Simulation summary

Compound, Symmetry, System, Theory, Remark, Result
cluster of 3 Ag atoms on the bare TiN(100) surface, -, unreacted with the surface, r2SCAN+rVV10, this method missed its lab check, energy of the heaped or upright form less the flat-lying form 0.60 eV
polar orthorhombic (Pca21) ZrO2 with Pb on 6.25% of the cation sites and compensating vacancies on 3.12% of the O sites, -, "stress-free, one quasi-random Zr30Pb2O62 cell", r2SCAN+rVV10, -, "effective CN of Pb 5.6; d_mean(Pb), bond length 2.427 angstrom; effective CN of Zr 6.5; d_mean(Zr), bond length 2.140 angstrom; effective CN of O 3.3; d_mean(O), bond length 2.143 angstrom"
gas-phase dissociative electron attachment e⁻ + Ru(allyl)Cl(CO)3 → RuCl(CO)3⁻ + allyl, -, -, B2GP-PLYP-D3(BJ)//ωB97X-D3(BJ), not checked against measurements, thermodynamic energy threshold E_thr at 0 K -0.34 eV
hexagonal MoNiP₂, P6₃/mmc, r2SCAN structure, PBEsol + Boltzmann transport with a constant mean free path, the same calculation in r2SCAN missed its lab check; the mean Hall coefficient's sign depends on the scattering that is assumed, low-field ordinary Hall constant at 295 K for a field applied along the a direction (positive if hole-like) 1.73 ×10⁻¹⁰ m³/C; ordinary Hall resistivity per unit field ρ_H/B at 295 K for weak B along c (negative for electron-like conduction) -8.57 ×10⁻¹⁰ m³/C; direction-averaged initial slope dρ_H/dB of the ordinary Hall resistivity at 295 K (negative if electron-like) -1.71 ×10⁻¹⁰ m³/C
InGaZnO₄ in the amorphous phase, -, "In atom (bonded to 5 O; 3.64 Å from the defect) at interstitial H (charge +1; as a hydroxyl; nearest metals Zn at 2.3 Å, In at 2.5 Å, In at 2.6 Å, Ga at 2.8 Å and Zn at 3.0 Å)", DFT-r2SCAN, "such values missed their lab check, which had only other elements; a learned potential made the glass", QCC C_Q for In-115 241 MHz; η_Q 0.47
the gas-phase dissociative electron attachment e⁻ + CO → C + O⁻, -, -, ωB97M-V//ωB97X-D3(BJ), not checked against measurements, thermodynamic energy threshold E_thr at 0 K 9.66 eV
Lu adatom on Al/Lu-terminated C15 Al2Lu(110), -, "ideal cut, lowest-energy termination", PBEsol + transition-state theory with r2SCAN vibrations, the same calculation in r2SCAN missed its lab check on pure metals' adatoms; its lowest form is Lu on Al's site plus Al adatom; this ideal face wouldn't be stable in equilibrium, "log10 of the defect diffusion coefficient along [-110] in cm²/s at 300 °C -16.6; log10 of the surface mass-transport diffusivity δD (cm³/s) at 100 °C along [-110], stoichiometric crystal -39.3; log10 of the surface mass-transport diffusivity δD (cm³/s) at 300 °C along [-110], stoichiometric crystal -28.9; log10 of the surface mass-transport diffusivity δD (cm³/s) at 400 °C along [-110], stoichiometric crystal -26.0"
amorphous TiO₂ surface with an OH density of 4.1 nm⁻², -, "reaction [C6H6N]* + MoCl5 → Cl* + [C6H6N]MoCl4 at a full inhibitor layer of aniline (bound by aniline + OH* → C6H6N* + H2O; 2.7 per nm²), less one molecule per cell,, 1.46 nm² cell, gas at 10 Pa", transition-state theory on r2SCAN+rVV10, "not checked against measurements; from a constrained structure, not a true saddle; one patch of a glass that a learned potential made; the products lie above the transition state; with estimated vibrations", "k_B T² d ln k/dT for the reaction from the adsorbed state at 400 °C 0.18 eV; log10 of the prefactor of the reaction from the adsorbed state in s⁻¹ at 400 °C 13.2; log k (base 10, k in s⁻¹) for the surface reaction from the adsorbed state at 400 °C 11.9; log10 of the reaction probability at 400 °C 0.0"
gaseous Si(CH2Ph)Cl3⁺, -, "doublet, cation of: (benzyl)trichlorosilane", ωB97X-D3(BJ), -, Si–C distance (center to ligand) 1.923 angstrom; shortest distance from the central silicon atom to a ligand chlorine atom 2.000 angstrom; longest Si–Cl distance from the central atom to a ligand 2.013 angstrom; smallest angle between Si–C and Si–Cl bonds at the same Si atom 106 degrees; largest C–Si–Cl bond angle 108 degrees; smallest angle between two Si–Cl bonds at the same Si atom 111 degrees
the reaction AlClF* → AlF* + Cl* on Al/Rh-terminated RhAl(110), -, -, rev-vdW-DF2, this method puts whole depositions too far uphill, reaction energy with each species adsorbed separately 0.03 eV
Mo_2 cluster on α-cristobalite SiO₂(101) functionalized with Cl at 4.9 per nm², -, lowest heaped or upright form, r2SCAN+rVV10, -, "shortest intracluster Mo–Mo distance 2.01 angstrom; d_min to surface Cl 3.20 angstrom; net Bader charge of the cluster 0.08 e; net spin magnetization of the cluster by Hirshfeld partitioning 0.2 μB; E_adh, frozen free-cluster reference (positive = bound) 0.35 eV"
gas-phase dissociative ionization e⁻ + Ga(dmae) → Ga⁺ + dmae + 2 e⁻, -, dmae: 2-dimethylaminoethoxo, ωB97M-V//ωB97X-D3(BJ), not checked against measurements, thermodynamic energy threshold E_thr at 0 K 10.30 eV
"hydroxylated β-Ga2O3(010), with 5.8 terminal OH and 5.8 bridging OH per nm²", -, "band of the O-H stretch of hydrogen-bonded OH bonded to two Ga (the 4th highest in wavenumber of 4 such; 2 modes per cell), 1.4 nm² cell", r2SCAN+rVV10, noisy force constants, longitudinal Cartesian force constant between the bonded atoms 30.8 eV/Å²
"SiH4 adsorbed on Si(111), with one Cl on each top Si atom", -, "coverage 0.87 per nm², intact", r2SCAN+rVV10, -, "E_def,surf 0.00 eV; adsorbate preparation energy 0.00 eV; interaction energy of the deformed adsorbate and surface -0.14 eV; nonlocal vdW term of the adsorption energy -0.10 eV; adsorption ΔZPE 0.02 eV; highest harmonic wavenumber of the adsorbate 2238 1/cm"
gaseous SiF(CH3)2(N(CH3)2), -, -, ωB97X-D3(BJ), -, total dipole moment 1.78 D
CH₃NCH₂ adsorbed on CoSi(100) exposing both Co and Si atoms, -, -, rev-vdW-DF2, -, "adsorption zero-point energy difference, adsorbed minus free state 0.08 eV; net QTAIM charge on the adsorbate -0.61 e; ΔΦ upon adsorption (1 adsorbate per 1.17 nm²) -0.56 eV; highest harmonic vibrational frequency of the adsorbate 3085 1/cm"